At the r2SCAN ΔSCF level, an O atom (of a hydroxyl; neighbours Ga at 1.86 Å (which has 4 O), In at 2.21 Å (6 O); H at 1.027 Å; 1.03 Å from the defect) at interstitial H (charge -1; as a hydroxyl; nearest metals Ga at 2.3 Å, Zn at 2.6 Å, In at 2.7 Å, Ga at 2.7 Å and Ga at 3.0 Å) in amorphous In-Ga-Zn-O (In:Ga:Zn = 3:2:1) (remark: a learned potential made the glass; it may ionize in a larger cell; metals trap two of the electrons, and in HSE06 such forms are almost never as stable as charge +1; without the cell's charged background, about 0.2 eV higher per unit of positive charge) shows an oxygen 1s core-level binding energy minus its mean value in the film without defects of 1.10 eV. According to LAK on r2SCAN geometries, an O atom (bonded to 4 Ga; 3.48 Å from the defect) at interstitial H (charge +1; as a hydroxyl; nearest metals Ga at 2.5 Å, Ga at 2.5 Å, Ga at 2.8 Å, Ga at 2.8 Å and In at 3.0 Å) in amorphous In-Ga-Zn-O (In:Ga:Zn = 1:4:1) (remark: such values missed their lab check; a learned potential made the glass; the sign means little, as η is near 1) has a ¹⁷O NMR quadrupolar coupling parameter C_Q of -3.18 MHz. At the HSE06 on r2SCAN geometries level, an O atom (bonded to 4 In; 2.94 Å from the defect) at interstitial H (charge -1; as a hydroxyl; nearest metals In at 2.6 Å, In at 2.6 Å, In at 3.0 Å, In at 3.0 Å and Ga at 3.2 Å) in amorphous In-Ga oxide (In:Ga = 3:1) (remark: such values missed their lab check; a learned potential made the glass; it may ionize in a larger cell; metals trap two of the electrons, and in HSE06 such forms are almost never as stable as charge +1; includes a lasting rearrangement of the glass) shows a ¹⁷O NMR quadrupolar coupling parameter C_Q of -2.38 MHz. According to HSE06 ΔSCF on r2SCAN+rVV10 geometries, a surface Hf atom (bonded to 6 O, and to O of the adsorbate; 1.6 Å below the adsorbate-free surface's top heavy atom) beside the adsorbed product of the step O-H* + O-Zr(OH)3* → (O)2Zr(OH)2* + H2O (earlier: ZrCl4 binds at O-H and loses Cl as HCl, then H2O replaces the grafted group's Cl with OH, releasing HCl (three times)) on hydroxylated monoclinic HfO2(-111), with 2.3 terminal OH and 2.3 bridging OH per nm² (coverage 0.76 per nm²) (remark: its lab check passed, but had no case like this; its calibration, in a metal, may not carry over; the product may have lower forms; less sure for a transition metal in a compound) has a Hf 4f7/2 BE (vs. E_vac of the adsorbate-free surface, one-point calibration to experiment) of 21.61 eV. At the rev-vdW-DF2 level, NH2 adsorbed on Mo(321) with a precoverage of 3.0 (CH3)3CN nm⁻² (cell cross-section 1.67 nm^2) (remark: the layer has a lower arrangement that the search missed; the search may have missed a lower arrangement of the layer) shows a net Bader charge of the adsorbate of -0.51 e, an adsorption-induced work function change of -0.12 eV and a largest harmonic frequency of the adsorbed species of 3430 1/cm. According to PBE0-D3(BJ)//ωB97X-D3(BJ), the gas-phase dissociative ionization e⁻ + Cr(C2H4)(CO)4 → Cr(CO)4⁺ + C2H4 + 2 e⁻ (remark: not checked against measurements; a ground state's spin is unsure) has a thermodynamic energy threshold E_thr at 0 K of 8.37 eV. At the HSE06 level, a Si dangling bond with three N back-bonds plus an added H atom near the interface between Si3N4 and the polar faces of GaN (5.1 Å from the N-face GaN (000-1) interface (interface 2) into the amorphous Si3N4) (remark: one site in one model; a lower structure may be missing; not checked against measurements) shows a H dissociation energy to an interstitial site 1.8 Å into a-Si3N4, midgap E_F of GaN (positive if bound) of -0.21 eV and a H passivation (binding) energy vs. interstitial H at 1.8 Å depth in amorphous Si3N4, E_C − E_F = 0 in GaN, positive if bound of 1.10 eV. At the r²SCAN level, an In atom (with a share of the trapped electrons; neighbours O at 2.06, 2.07, 2.23 and 2.27 Å; nearest metal In at 2.66 Å; 2.91 Å from the defect) at interstitial H (charge -1; as a hydroxyl; nearest metals Zn at 2.4 Å, Zn at 2.5 Å, In at 2.9 Å, Zn at 3.0 Å and In at 3.1 Å) in amorphous In-Zn-O with In:Zn = 1:2 (remark: not checked against measurements; a learned potential made the glass; it may ionize in a larger cell; metals trap two of the electrons, and in HSE06 such forms are almost never as stable as charge +1; includes a lasting rearrangement of the glass; without the cell's charged background, about 0.2 eV higher per unit of positive charge; with the core hole its sign may differ) shows an In 1s binding energy shift in the initial-state approximation, relative to the In mean in the pristine film of 0.06 eV and an initial-state In 1s core-level binding energy shift relative to the same atom in the defect-free structure of 0.20 eV. At the r²SCAN level, an O atom (bonded to 3 In and 1 Zn; 2.68 Å from the defect) at interstitial H (charge +1; as a hydroxyl; nearest metals In at 2.6 Å, In at 2.7 Å, In at 3.0 Å, In at 3.1 Å and In at 3.1 Å) in amorphous In-Zn-O with In:Zn = 2:1 (remark: not checked against measurements; a learned potential made the glass; includes a lasting rearrangement of the glass; without the cell's charged background, about 0.2 eV higher per unit of positive charge; with the core hole its sign may differ) shows an O 1s binding energy shift in the initial-state approximation, relative to the O mean in the pristine film of 0.27 eV and an initial-state O 1s core-level binding energy shift relative to the same atom in the defect-free structure of -0.49 eV. At the r2SCAN on HSE06 geometries level, Mo incorporated on the Zr sublattice (Mo_{Zr}) in baddeleyite (ZrO2) (charge +1, spin 1/2, about C1 symmetry, nucleus: Zr with 7 O at 2.05 to 2.27 Å, 3.43 Å from the atom with the most spin) shows a N↑ − N↓ in the atom's Voronoi cell of 0.007 electrons. At the PBE0-D3(BJ)/SMD//B3LYP-D4 level, HF-induced splitting of Ga(NH2)2(NH3)-NHGa(NH2)2(NH3) (GaN model cluster) at its Ga–N bond under aqueous conditions (1 M etchant, 3 more waters treated explicitly, bond from the metal to the incoming group forms first) (remark: this method missed its lab check; the metal has fewer neighbors than in many solids, so may react far more easily than its film; the metal may hold too few waters; ωB97M-V's barriers on metals are below measured ones; forms with a further bridge, which can be much lower, were left out) shows a largest free energy barrier at 25 °C measured from the reactants or any preceding minimum of 70.9 kJ/mol and a lg(k/s⁻¹) per bond from Eyring theory at 25 °C and c(etchant) = 1 mol/L of 0.4. According to rev-vdW-DF2, bond scission in Co(CO)4* to give Co(CO)3* and CO* on the CoSi(100) slab terminated by Co and Si and precovered with silicon at 13.7 atoms/nm² (cell cross-section 1.17 nm^2) (remark: this method missed its lab check on clean surfaces' barriers; the saddle has no imaginary mode on a rigid slab; the surface itself rearranges) has an E_TS relative to the gas-phase reactant of -2.10 eV. At the HSE06 level, a substitutional Ag dopant (Ag_{C}) in C in Fd-3m, cubic (charge +1, spin 1, about C3v symmetry, nucleus: C with 4 C at 1.48 to 1.56 Å, 1.48 Å from the atom with the most spin, mean of 6 alike) shows a carbon-13 contact hyperfine coupling of -7.74 MHz, a dipolar ¹³C hyperfine coupling constant T (A∥ = a_iso + 2T) of 0.84 MHz, a N↑ − N↓ in the atom's Voronoi cell of 0.007 electrons, a N_s↑ − N_s↓ in the atom's PAW sphere of -0.002 electrons and a PAW-sphere p spin population of the atom of -0.006 electrons. According to ωB97M-V/C-PCM//B3LYP-D4, Si–O bond cleavage in the gallium silicate cluster model Si(OH)3–OGa(OH)2(H2O) by F⁻ in aqueous solution (microsolvated by 3 extra waters, 1 mol/L etchant, associative route, not the most favorable path found) (remark: this method missed its lab check; the metal has fewer neighbors than in many solids, so may react far more easily than its film; the metal may hold too few waters; forms with a further bridge, which can be much lower, were left out) has a largest free energy barrier at 25 °C measured from the reactants or any preceding minimum of 72.9 kJ/mol. According to r²SCAN, N on O's site with added F near the interface of amorphous SiO2 on amorphous InGaZnO4 (1.3 Å into the amorphous InGaZnO4 from interface 1) (remark: one site in one model; includes a wider rearrangement of the stack; a lower state of another sort isn't counted; an unsure charge correction; its depth differs with its charge; not checked against measurements) has a dissociation energy for release of a free F atom, defect charge q = +5 in both initial and final states of 2.96 eV, an E_bind of F (isolated-atom reference, positive = stable against loss of the atom), E_F at the amorphous InGaZnO4 VBM of 4.00 eV and a F binding energy with E_F at midgap of a-InGaZnO4 (free-atom reference, positive = bound) of 4.73 eV. According to r2SCAN on HSE06 geometries, Ru on Si's site in 3C-SiC in F-43m (3C polytype, charge +1, spin 1/2, about D2d symmetry, nucleus: Si with 4 C at 1.88 to 1.89 Å, 5.35 Å from the atom with the most spin, mean of 4 alike) has a N↑ − N↓ in the atom's Voronoi cell of 0.001 electrons.